Calculations on cubic SrTiO3 (Pm-3m) doped with Ce on 3.7% of the Ti sites (6.2×10²⁰ cm⁻³) (periodic array of neutral dopants, at the undoped r2SCAN lattice, no spin-orbit coupling) with TASK on r2SCAN geometries (remark: not checked against measurements; forms that distort the whole host were lower) yield a VBM shift upon doping, with host-core alignment of -0.021 eV, an unfolded weight at the valence band edge Ev of 99 %, a Ce character of the VBM of 0.0 %, a CBM energy of the doped crystal relative to the pristine CBM, after alignment at the host cores of 0.033 eV, a fraction of spectral weight preserved at the conduction band edge of 81 % and a Ce contribution to the conduction band minimum of 0.1 %.

Calculations on an O atom (bonded to 2 Ga and 1 Zn at 1.81 to 1.95 Å) in a-GaZnO (Ga:Zn = 5:1) (defect-free, quenched sample 7) with LAK on r2SCAN geometries (remark: such values missed their lab check; a learned potential made the glass) yield a ¹⁷O C_Q of 6.03 MHz.

Calculations on interstitial hydrogen in amorphous indium silicon oxide (In:Si = 14:1) (152-atom sample no. 3, Fermi level at the conduction band minimum, against ½H2) with DFT-r2SCAN (remark: a learned potential made the glass; the activation energy is too high, to judge by measurements on In-Ga-Zn oxides) yield a sum of the lowest formation energy and the long-range migration barrier, charge +1 of -0.36 eV.

Calculations on SiH2I2 adsorbed on 4H-SiC(0001) with monolayer H termination of the top Si atoms (coverage 1.02 per nm², intact) with rev-vdW-DF2//r2SCAN+rVV10 (remark: not checked against measurements) yield a binding energy to the surface (negative if bound) of -0.32 eV.

Calculations on Cu at an interstitial site adjacent to a Mg dopant on a Hf site (Cu_i–Mg_Hf) in monoclinic hafnium oxide in P21/c (charge -3, atom: Cu with 4 O at 1.94 to 2.49 Å, 1 Mg at 2.53 Å and 3 Hf at 2.56 to 2.75 Å, part of the defect) with DFT-r2SCAN yield a ground-state partial charge on copper from Bader analysis of -0.04 e.

Calculations on the surface reaction NbBr5_ad → NbBr4_ad + Br_ad on Si-terminated NbSi2(10-12) in the presence of 16.9 coadsorbed Nb per nm² (1.53 nm² cell) with harmonic transition-state theory on r2SCAN+rVV10//rev-vdW-DF2 (remark: the same calculation in rev-vdW-DF2 missed its lab check on clean surfaces' barriers; the surface itself rearranges; a bond is so stretched that an adsorbate may be little more than its pieces; the layer rearranges into a lower form than its reference; an adsorbed state may be short-lived; it may split as it lands; counts from the reactant's rearranged layer; the layer is metastable; only an estimate, as no saddle converged; may be too fast, as any rise to the separated fragments isn't counted) yield a log10 k_fwd (s⁻¹) at 200 °C of 13.0, a log10 k_fwd (s⁻¹) at 300 °C of 13.1 and a log10 k_fwd (s⁻¹) at 400 °C of 13.1.

With DD-PBE0 on HSE06 geometries, we obtain for a F dopant on an O site adjacent to a Ca dopant on a Ga site (F_O–Ca_Ga) in beta-gallium oxide (charge +1, spin 1/2, on the O site with 3 Ga at a mean 1.91 Å and the Ga site with 6 O at a mean 2.00 Å, about C1 symmetry, nucleus: Ca with 5 O at 2.13 to 2.31 Å and 1 F at 2.24 Å, part of the defect, 2.31 Å from the atom with the most spin) (remark: the isotropic part lacks core polarization) a ⁴³Ca Fermi-contact hyperfine constant of 2.17 MHz and an anisotropic ⁴³Ca hyperfine constant b (A∥ = a + 2b) of -0.49 MHz.

With rev-vdW-DF2, we obtain for SiCl4 adsorbed on Si-terminated IrSi(011) (axes b < a < c) precovered with 19.1 Ir per nm² (1.57 nm² cell) (remark: the surface itself rearranges) a shortest adsorbate-to-substrate Cl–Ir bond distance of 2.57 Å and a longest Cl–Si bond in the adsorbed species of 2.09 Å.

Calculations on GaN (P63mc) with Bi on 2.78% of the N sites (1.2×10²¹ cm⁻³) (periodic array of neutral dopants, at the undoped r2SCAN lattice, no spin-orbit coupling) with HSE06 on r2SCAN geometries (remark: not checked against measurements) yield an energy shift upon doping of the lowest component of the split valence band maximum of -0.152 eV, a SW of the lowest VBM sublevel of 80 %, a doping-induced shift of the second-lowest sublevel of the split valence band edge of 1.571 eV and a spectral weight in the next-to-lowest level arising from valence band edge splitting of 12 %.

Calculations on a C atom (in C5H7O2; bonded to H and 2 C) of reacted acetylacetone (enol) (split into C5H7O2 (on Y) and H (on O)) on surface-hydroxylated bixbyite-structured Y2O3(111) bearing 3.1 bridge-bonded OH per nm² (coverage 0.52 per nm²) with HSE06 ΔSCF on r2SCAN+rVV10 geometries (remark: its lab check passed, but had no case like this; other products may be lower) yield a BE(C 1s) relative to E_vac of the surface prior to adsorption (single-line experimental calibration) of 288.60 eV.

Calculations on an O atom (in O4Ru; bonded to Ru, and to Ge of the surface; one of 2 alike) of reacted RuO4 (inserted into a surface bond) on (2×1)-reconstructed Ge(100) surface with each dimer atom capped by one Cl (coverage 0.78 per nm²) with HSE06 ΔSCF on r2SCAN+rVV10 geometries (remark: not checked against measurements; other products may be lower; less sure, as electrons probably drifted into a level that the hole pulls down) yield an EB(O 1s) − EB(O 1s, O bonded to Ru in RuO4 gas) of -3.43 eV.

Calculations on MgZnO2 (Pmc2₁) with 3.12% Ge on the Mg site, 6.6×10²⁰ Ge atoms/cm³ (ordered alloy, periodic array of neutral dopants, at the undoped r2SCAN lattice, no spin-orbit coupling) with TASK on r2SCAN geometries (remark: not checked against measurements) yield an energy shift upon doping of the lowest component of the split valence band maximum of -0.190 eV, a SW of the lowest VBM sublevel of 14 %, a doping-induced shift of the second-lowest sublevel of the split valence band edge of 0.008 eV, a spectral weight in the next-to-lowest level arising from valence band edge splitting of 69 %, a doping shift of the third-lowest level of the split valence-band edge of 0.345 eV and a spectral weight of the third-lowest component of the split valence band edge of 8 %.